GGA-PBEsol run on Ti₂CuAl₅ in P4/mmm finished: DOS near EF (about ±0.2 eV) = 0.954 states/eV per atom, polycrystalline shear modulus in the Voigt-Reuss-Hill approximation = 69.56 GPa, polycrystalline Young's modulus (Hill) = 173.1 GPa, second-order elastic constant C11 = 177.7 GPa, second-order elastic constant C12 = 99.47 GPa, second-order elastic constant C13 = 67.53 GPa
r²SCAN run on Ba₃STe₂ in P3̄m1 finished: atomic volume = 40.1 Å³ per atom
B3LYP run on Li2InGaSe4 in I-4, at 1.5 GPa finished: calculated VBM–CBM gap = 3.09 eV
BEEF-vdW run on Cs₂AgAuTe₂ in P6̄m2, +0.5% uniaxial strain along [0001] finished: min. optical phonon freq. at Γ (imag. as negative) = 27.63 cm-1
SCAN run on BaAg₂SiSe₄ in I4̄2m, +0.5% biaxial strain in the (001) plane finished: calculated VBM–CBM gap = 0.58 eV [experiment: unstrained BaAg2SiSe4 (tetragonal, I-42m): band gap = 1.83 eV]
GGA-PBEsol run on InAlN₂ in P3m1, +1.6% uniaxial strain along [1-100], other dimensions held finished: strain energy per atom = 2.633 meV/atom, σ (uniaxial, tension positive) = 4.128 GPa
GGA-PBEsol run on MoPt in Pmma, +1% uniaxial strain along [001] finished: atomic volume = 15.0 Å³ per atom
HSE run on SrCo₂In₂ in I4/mmm (remark: without LO-TO splitting) finished: highest-frequency Γ mode without LO–TO splitting = 246 cm-1